First-principles data

When monoclinic (P21/c) HfO2 with Cr on 18.8% of the cation sites and compensating vacancies on 4.69% of the O sites (stress-free, one quasi-random Hf26Cr6O61 cell) is calculated with r2SCAN+rVV10 (remark: not checked against measurements), the shortest edge of the pseudocubic cell is 5.073 Å, the middle edge of the pseudocubic cell is 5.118 Å and the longest edge of the pseudocubic cell is 5.240 Å.
When a C atom (in C5H7O2; bonded to 3 H and C; C-C 1.49 Å) of reacted acetylacetone (enol) (split into C5H7O2 (on Al and N) and H (on N)) on clean AlN(10-10) (adsorbed at an areal density of 1.08/nm²) is calculated with PBEsol ΔSCF on r2SCAN+rVV10 geometries (remark: not checked against measurements; other products may be lower), the core-level C 1s binding-energy shift (relative to C bonded to 3 H and C in gaseous Hacac, 1.49 Å from its heavy neighbour) is -1.66 eV.
When the gas-phase reaction Rh(Me-amd)(C2H4)2 → Rh(Me-amd)(C2H4) + C2H4 (Me-amd: N,N'-dimethylacetamidinato) is calculated with ωB97M-V//PBE0-D3(BJ) (remark: not checked against measurements), the bond dissociation enthalpy at 298 K is 148.1 kJ/mol, the Gibbs energy of reaction at 298 K and 1 bar is 98 kJ/mol, the Gibbs energy of reaction at 500 K and 1 bar is 64 kJ/mol and the Gibbs energy of reaction at 700 K and 1 bar is 31 kJ/mol.
We ran GGA-PBEsol on sulfur at the Σ7 (321)[-111] symmetric tilt grain boundary in fcc rhodium (one impurity atom per 0.81 nm²) (remark: only its sign in r2SCAN was checked against measurements; a lower, rearranged form isn't counted) and found that its Rice-Wang change in the work of separation per solute atom (negative if embrittling) (solute at its most stable site on either fracture surface) is -1.83 eV.
When Pca2₁ Hf0.5Zr0.5O2 with 6.25% Sc on cation sites, compensated by vacancies on 1.56% of O sites (+2% biaxially strained (111) film, disorder represented by a single Hf15Zr15Sc2O63 SQS, concerted polarization flip along the tetragonal pathway) is calculated with r²SCAN (remark: the same calculation in r2SCAN+rVV10 missed its lab check; real films switch at far lower fields), the intrinsic coercive field from the path's steepest slope (forward) is 7.4 MV/cm and the intrinsic coercive field from the path's steepest slope (backward) is 7.3 MV/cm.
We ran PBEsol on r2SCAN geometries on Cu(i) diffusion in Ta2N (P-31m, trigonal) (remark: not checked against measurements) and found that its migration barrier (within the (001) plane) is 1.81 eV, its migration barrier (in all three dimensions) is 3.20 eV and its solution energy at the highest saddle (against bulk Cu) is 6.17 eV.
We ran r2SCAN on r2SCAN+rVV10 geometries on reacted CF (turned into CHF (with H from the slab, on Ru)) on Ru(0001), with a full layer of H in fcc hollows (coverage 0.99 per nm²) (remark: other products may be lower) and found that its work function with the adsorbate is 5.02 eV.
When a Co interstitial defect (Co(i)) in tetragonal TiPbO3 (P4mm, tetragonal) is calculated with r2SCAN with HSE06 band edges (remark: a lower state may be missing; such peaks were too low in GaN), the emission peak if radiative (hole capture at charge +1) is 1.06 eV.
We ran r²SCAN on a H interstitial defect (H(i)) in ZrHfO4 (Pc, monoclinic) (net spin moment: 1 μB for charge 0, 0 μB for charge -1) (remark: one charge is never the lowest (negative U); such energies were too low in their lab check) and found that its vertical photoionization energy (electron release from charge -1) is 4.29 eV.
When an F atom (bonded to Si, and to Ti of the surface; one of 2 alike) of intact adsorbed SiF4 on pristine C54 TiSi2(001) (adsorbed at an areal density of 0.64/nm²) is calculated with PBEsol ΔSCF on r2SCAN+rVV10 geometries (remark: its lab check passed, but had no case like this; the thin slab distorts; the surface is metastable, as it has a lower form; a bond of the surface opens), the core-level F 1s binding energy (from the Fermi level, calibrated to one measured line) is 685.76 eV.
When gaseous CuCl(C2H4) (name: chloro(ethylene)copper) is calculated with ωB97M-V//ωB97X-D3(BJ), the C 2p share of the extra electron's orbital in the relaxed anion is 78 %, the Cu 4s share of the extra electron's orbital in the relaxed anion is 11 %, the share of the extra electron's orbital in the relaxed anion that lies outside the free atoms' occupied shells is 5 % and the root-mean-square radius of the extra electron's orbital in the relaxed anion is 2.0 Å.
We ran PBE0-D3(BJ) on the gas-phase reaction Ni(Me-amd)2 → Ni(Me-amd) + Me-amd (Me-amd: N,N'-dimethylacetamidinate) (remark: not checked against measurements) and found that its reaction enthalpy at 298 K is 343.9 kJ/mol and its reaction entropy at 298 K and 1 bar is 208 J/(mol K).
We ran r2SCAN+rVV10 on Pca2_1 HfO2 with 12.5 cat.% Al clustered on adjacent cation sites and compensating V_O on 3.12% of O sites (Hf28Al4O62 periodic cell, no epitaxial constraint, relaxed lattice) (remark: not checked against measurements) and found that its Hill bulk modulus is 196 GPa and its Hill shear modulus is 100 GPa.
We ran r2SCAN + Landauer transport on the [1-10] Σ3 asymmetric tilt GB of face-centered cubic Al, boundary plane (55-1)/(117) (remark: this method missed its lab check) and found that its specific resistance is 0.243 fΩ m², its mean electron reflection probability (incident from the (55-1) grain) is 23.9 %, its mean electron reflection probability (incident from the (117) grain) is 27.1 % and its Landauer conductance per area is 1.052 ×10¹⁵ S/m².
We ran PBEsol (partly with r2SCAN force constants) + T-matrix and Boltzmann transport on Au substituting for Zn (AuZn) in GaInZnO4 (R3m, rhombohedral) (orientationally averaged, ordered configuration, 1×10²⁰ cm⁻³ defects in the +1 charge state, without scattering by free carriers) (remark: the same calculation in r2SCAN missed its lab check on dopants that give free carriers; the defect's scattering is probably a little low; the real, disordered material conducts heat much less well) and found that its lattice thermal conductivity at 300 K (free paths limited by boundaries to 20 nm) is 4.41 W/(m K), its lattice thermal conductivity at 300 K (free paths limited by boundaries to 100 nm) is 6.90 W/(m K) and its lattice thermal conductivity at 300 K (free paths limited by boundaries to 1000 nm) is 11.0 W/(m K).
We ran r2SCAN+rVV10//rev-vdW-DF2 on solid Ti(O2CtBu)3(OtBu) (molecular solid, space group P21, 2 formula units in the primitive cell) (remark: the same calculation in rev-vdW-DF2 missed its lab check on differences between like compounds) and found that its static sublimation energy (no vibrations) is 139.5 kJ/mol and its sublimation enthalpy at 298 K (estimated as the static energy minus 2RT) is 134.5 kJ/mol.
We ran r²SCAN on the interstitial Frank partial in GaSb (F-43m, cubic) (b = 1/3⟨111⟩, line direction ⟨110⟩, stacking fault on (111), lowest-energy core structure found, dislocation dipole array with core separation 22 Å) (remark: not checked against measurements; the cell has little or no gap, so it may not be converged) and found that its smallest bond angle (at the Sb core) is 71 degrees and its largest bond angle (at the Sb core) is 146 degrees.
We ran r2SCAN+rVV10 on the reaction N(surface) + 3/2 F2(g) → 3 F(surface) + 1/2 N2(g) on rearranged form of amorphous Si3N4 with F and NH, after replacing 5.2 N per nm² by 3 F each (periodic surface cell, 1.16 nm² in area) (remark: not checked against measurements; a rebuilt layer, which a real surface needn't reach; its edge-sharing tetrahedra may be unusually reactive; one patch of a glass that a learned potential made) and found that its mean reaction energy (from zero up to this coverage) is -11.00 eV.
When Ge on Sn's site in rutile SnO2 (P42/mnm) (neutral, 1e20 defects/cm³, averaged over directions) is calculated with PBEsol (partly with r2SCAN force constants) + T-matrix and Boltzmann transport (remark: the same calculation in r2SCAN missed its lab check), the lattice thermal conductivity at 200 K is 55.6 W/(m K), the lattice thermal conductivity at 400 K is 25.2 W/(m K) and the lattice thermal conductivity at 600 K is 16.1 W/(m K).
We ran r2SCAN+rVV10 with HSE06 band edges on Ge substituting for Al (GeAl) in AlSb (F-43m, cubic) (optimal growth conditions for doping, Ge at 0 eV and Al at -0.48 eV on a chemical-potential scale where the pure elements are 0) (remark: not checked against measurements) and found that its formation energy with Fermi level at valence band top (charge +1) is -0.17 eV and its formation energy with Fermi level at valence band top (charge -1) is 2.62 eV.
We ran scalar-relativistic r2SCAN on the Co–Ba pair (neutral atoms, isolated) (lowest electronic state identified) and found that its highest occupied orbital energy (2.2 Å apart) is -3.20 eV.
We ran HSE on Cl on O's site in amorphous Ga-Zn oxide (Ga:Zn = 5:1) (at an O site originally bonded to Ga at 1.84 Å, Ga at 1.92 Å, Ga at 1.96 Å) (remark: a learned potential made the glass; not checked against measurements; one site in one model) and found that its transition level below conduction band (+1/-1) is -0.38 eV.
We ran ωB97X-D3(BJ) on the gas-phase abstraction Ru(Me-amd)2(CO)2 + H → Ru(CH3NC(CH3)NCH2)(Me-amd)(CO)2 + H2 (Me-amd: N,N'-dimethylacetamidinate) and found that its reaction entropy at 298 K and 1 bar is 3.4 J/(mol K) and its zero-point contribution to the reaction enthalpy is -8.1 kJ/mol.
We ran r2SCAN+rVV10//rev-vdW-DF2 on N(CH3)2 transfer from adsorbed Al(N(CH3)2)3 to the Al/Rh-terminated RhAl(110) surface to leave adsorbed Al(N(CH3)2)2 (remark: the same calculation in rev-vdW-DF2 missed its lab check) and found that its activation barrier from the adsorbed reactant is 0.61 eV and its energy of the transition state relative to the gas-phase reactant is -2.29 eV.